First-principles data

* Mn$_{2}$Co$_{2}$Ni$_{2}$SnGe [#38]: r²SCAN D$_{calc}$ 8.60 g/cm^3, E$_{hull}$ (compound itself excluded from the hull) 79 meV/atom, cohesive energy 4.23 eV atom⁻¹, density of states at the Fermi energy 0.30 per eV per atom
* Zr3Se2 [I4/mmm]: r2SCAN+rVV10 weighted surface energy of the Wulff shape 0.61 J/m2, fractional area of the dominant set of symmetry-equivalent faces on the Wulff polyhedron 70 %, degree of flatness of the equilibrium particle shape 4.83, equilibrium crystal shape (ECS) elongation 1, Wulff shape sphericity Ψ 0.63, formation energy of a 5-nanometer particle -1.072 eV atom⁻¹
* LiYTe$_{2}$ [#164]: r²SCAN bulk modulus 33 GPa
* K$_{2}$VMo$_{7}$S$_{16}$ [#1]: r²SCAN largest site-resolved magnetic moment 0.60 μ_B, spontaneous magnetization 0.00 T, energy of the lowest non-ferromagnetic order relative to the ferromagnetic state -3 meV per magnetic atom
* YFe2Si3 [P-3m1]: GGA-PBEsol magnetization M 0.00 μ_B/atom
* Cs$_{3}$CoFeWN$_{4}$ [#2]: r²SCAN (remark: the magnetic order is undecided) magnetization M 0.10 μ_B/atom
* Ba2CaO3 [P-3m1]: HSE06 theoretical E$_{g}$ (direct) 3.79 eV
* Cr3Si-type Ta$_{3}$Pt: r²SCAN bulk modulus 240 GPa
* Cu$_{4}$Te$_{2}$SeS [#121]: r2SCAN+rVV10 magnetization M 0.00 μ_B/atom
* Os$_{2}$VGa [#225]: r²SCAN D$_{calc}$ 15.29 g/cm^3, E$_{hull}$ (compound itself excluded from the hull) -31 meV/atom, cohesive energy 6.25 eV atom⁻¹, density of states at the Fermi energy 0.17 per eV per atom
* 413 MAX phase AlTi$_{4}$N$_{3}$, (10$\bar{1}$1) surface: r²SCAN γ$_{surf}$ 2.15 J/m2
* Al$_{2}$BiSb [#160], (11$\bar{2}$0) surface: r²SCAN (remark: on (11−20), with the saddle 0.04 eV below the gas) r2SCAN NH$_{3}$(g) dissociative chemisorption barrier 0.00 eV
* Lu$_{2}$Rh$_{2}$O$_{7}$ [#227]: r²SCAN largest site-resolved magnetic moment 0.55 μ_B, spontaneous magnetization 0.19 T, abs((N_↑ − N_↓)/(N_↑ + N_↓)) at E$_{F}$ 100 %, energy of the lowest non-ferromagnetic order relative to the ferromagnetic state 12.8 meV per magnetic atom
* HgRh$_{2}$S$_{4}$ [#10]: r²SCAN atomic volume 21.1 Å3/atom
* Mg4TeSe3 [Pmn21]: r2SCAN+rVV10 G-modulus 16 GPa, modulus of elasticity in tension 43 GPa
* sulvanite Cu$_{3}$NbTe$_{4}$ [#215]: HSE06 theoretical VBM–CBM gap 1.57 eV